DFT results

Formula & Space group & System & experiment & Method & Result \\
\hline
YPd2Al & P63/mmc & at 12 GPa & - & DFT (PBEsol) & lowest optical phonon at the zone centre (negative if imaginary) 86.89 cm⁻¹ \\
orthorhombic La$_2$S$_2$Te & Immm & - & - & WC & calculated smallest direct gap 2.134 eV \\
RaSnF6 & R-3 & at 3 GPa & - & DFT (PBEsol) & calculated smallest direct gap 5.366 eV \\
orthorhombic GaAl$_5$Sb$_6$ & C222 & - & - & vdW-DF2 & calculated smallest direct gap 0.959 eV \\
tetragonal Zr$_4$Ta$_4$Si$_3$Ge & I4mm & - & - & DFT (r2SCAN) & formation energy -0.75 eV/atom \\
Ba2CaH6 & Fm-3m & - & - & PET-OMAD-S+D3(BJ) (machine-learned potential) & longitudinal speed of sound in a polycrystal 3.756 km/s; transverse speed of sound in a polycrystal 2.193 km/s; elastic Debye temperature 290.0 K \\
rhombohedral TlAlPAs & R3m & - & - & r2SCAN+D3(BJ)-ATM & volume 24.8 Å³/atom \\
trigonal Bi$_2$Se$_3$ (bismuth triselenide) & P$\bar{3}$m1 & - & Bi2Se3 (tetradymite, R-3m): band gap = 0.27 eV (298 K) & HSE12s & calculated smallest direct gap 0.906 eV \\